DFT results

Q: What does PBEsol give for germanium at the gallium position (Ge_Ga) (8-fold site) in orthorhombic Y₂Pt₄ZnGa₃ (C222) (1 out of 9)?
A: The substitutional energy is 0.18 eV.

Task: estimate the PBEsol result for monoclinic Sn₂Ge₂SeTe₃ (Cm) (remark: doubtful: the gap is so narrow that the bands may be inverted).
Answer: hole effective mass (harmonic mean over directions) 0.093 m_0

Q: What does r²SCAN give for monoclinic LaCoC₂ (Cc)?
A: The average volume per atom is 13.5 Å³/atom.

Task: estimate the r²SCAN result for the (100) surface plane of tetragonal Hf₂Ga₅ (P4/mbm) (thickness t = 4.7 Å).
Answer: work function φ 3.89 eV

Q: What does TPSSh give for cubic cesium hexabromouranate(IV) (Cs₂UBr₆) (Fm-3m)?
A: The net magnetization is 0.22 μB/atom.

Task: estimate the r²SCAN+rVV10 result for the (010) surface of La2ZnTiO6 (P21/c) (11.2 Å film).
Answer: ionisation energy 6.05 eV

Q: What does PBEsol give for a neutral vacant aluminum site (Va_Al) (site 1 of 4) in tetragonal Al₇PSb₆ (I-4m2) (28-atom simulation cell, with respect to the elemental phases) (remark: doubtful)?
A: The formation energy E_f is 2.38 eV.

Q: What does PBEsol give for the (010) surface plane of monoclinic Sr₂Ni₂As₂N (C2/m) (thickness t = 9.9 Å)?
A: The work function φ is 3.81 eV.

Q: What does WC give for iridium at the zinc position (Ir_Zn) in spinel zinc gallate (Fd-3m) (1 out of 4)?
A: The cell spin magnetic moment is 3 Bohr magnetons and the maximum site-projected spin moment is 2.004 Bohr magnetons.

Task: estimate the HSE06 result for tetragonal LaYMg₂Cd₄ (P4/mmm).
Answer: C33 76.82 GPa, C44 38.88 GPa, highest Gamma-point phonon wavenumber of the calculated cell 192.6 1/cm, mixing energy relative to LaYCd₆ and LaYMg₆ in the P4/mmm structure -86.94 meV atom⁻¹, Poisson's ratio from the Hill-averaged bulk and shear moduli 0.271 and longitudinal wave velocity of the polycrystalline aggregate 3.847 km/s

Q: What does MS1 give for tetragonal Cs₃Au₂Br (P4/mmm)?
A: The average volume per atom is 42.3 Å³/atom.

Task: estimate the HSE06 result for the (10-10) surface plane of trigonal Hf₂Pd₃In (P-3m1) (thickness t = 8.0 Å) (remark: doubtful: it includes the strain energy of another functional's geometry).
Answer: surface energy σ 1.59 J m-2

Q: What does r²SCAN give for triclinic Hf₂Ta₃Mo₃C₈ (P1)?
A: The N(E) within ~0.4 eV of EF is 0.286 states/eV per atom.

Q: What does HSE06 give for a (100) film of Ir3Ni (about 8 Å thick)?
A: The theoretical energy band gap is 0.00 eV.

Q: What does PBEsol give for hexagonal SrLa₂Cu₃Ag₃ (P-62m)?
A: The theoretical energy band gap is 0.00 eV.

Task: estimate the MACE-MPA-0 (machine-learned potential) result for orthorhombic Mg₂Ag₂BiSb (Imma) (remark: doubtful: the cell and its end members may not have kept one structure).
Answer: mixing energy relative to MgAgBi and MgAgSb in the P4/nmm structure 6.826 meV atom⁻¹

Q: What does r²SCAN give for germanium at the bismuth position (Ge_Bi) in orthorhombic bismuth trioxide (Bi₂O₃) (Pbcn) (12.5% Ge-doped)?
A: The lattice parameter a is 11.31 Å, the unit-cell parameter b is 5.638 Å, the cell length c is 5.527 Å, the mean dopant-site bond length (CN = 5) is 1.861 Å and the relative change in mean atomic volume is -0.475 %.

Q: What does r²SCAN give for the (10-10) surface of Y3ZnGa2 (P-3m1) (12.9 Å film)?
A: The N(E) within ~0.2 eV of EF is 0.656 states/eV per atom.

Q: What does r²SCAN+rVV10 give for cadmium at the yttrium position (Cd_Y) in M'-yttrium tantalate (1 out of 4)?
A: The substitutional energy is 9.38 eV.

Q: What does r²SCAN+rVV10 give for nitrogen at the sulfur position (N_S) (site 2 of 5) in triclinic Hf₂TaS₅Te (P1) (1 out of 20) (remark: doubtful: it includes the strain energy of another functional's geometry)?
A: The substitutional energy is 0.29 eV.

Task: estimate the PBEsol result for triclinic FeAu₂Ag₆ (P-1).
Answer: N(E) within ~0.4 eV of EF 0.579 states/eV per atom, spin polarisation near the Fermi level -52.92 % and maximum site-projected spin moment 3.114 Bohr magnetons

Q: What does SOGGA give for Al substituting for Zn in HfIr2Zn (Fm-3m) (1 in 8) (remark: doubtful)?
A: The substitutional energy is -0.94 eV.

Task: estimate the PBEsol result for rhombohedral Ru₂Ni₃Cu₂ (R3m).
Answer: N(E) within ~0.2 eV of EF 1.237 states/eV per atom, spin polarisation near the Fermi level -16.85 % and maximum site-projected spin moment 0.354 Bohr magnetons

Q: What does r²SCAN+rVV10 give for the (11-20) surface plane of trigonal SrAg₂Te₂ (P-3m1) (thickness t = 9.3 Å)?
A: The electron affinity (EA) is 2.96 eV.

Task: estimate the r²SCAN+D3(BJ) result for orthorhombic KAlSTe (I2₁2₁2₁) (remark: doubtful: it includes the strain energy of another functional's geometry).
Answer: formation energy from the elements -1.19 eV atom⁻¹

Q: What does SG4 give for a neutral W vacancy (site 4 of 4) in TaW (P-1) (32-atom cell)?
A: The N(E) within ~0.4 eV of EF is 0.824 states/eV per atom.

Task: estimate the HSE06 result for the (001) surface plane of tetragonal lutetium orthophosphate (LuPO₄) (I4₁/a) (thickness t = 8.2 Å).
Answer: ionisation energy 8.44 eV

Task: estimate the PBEsol result for the (101) surface plane of tetragonal Ir₂AuSi₂ (I4/mmm) (thickness t = 10.4 Å).
Answer: work function φ 4.67 eV

Q: What does HSE06 give for orthorhombic Sc₄BiTe₃ (Cmmm)?
A: The theoretical energy band gap is 0.00 eV.

Task: estimate the PBEsol result for a neutral vacant palladium site (Va_Pd) in orthorhombic TaRuPtPd (Pmmm) (32-atom simulation cell, with respect to the elemental phases).
Answer: formation energy E_f 2.59 eV

Q: What does HSE06 give for cadmium at the antimony position (Cd_Sb) (9-fold site) in hexagonal BaPd₆Sb₄ (P-6m2) (1 out of 12)?
A: The N(E) within ~0.4 eV of EF is 0.371 states/eV per atom.

Q: What does rVV10 give for a 2D sheet of triclinic Nb₂AgF₁₂ (P-1) (number of layers: 1)?
A: The formation energy from the elements is -2.78 eV atom⁻¹.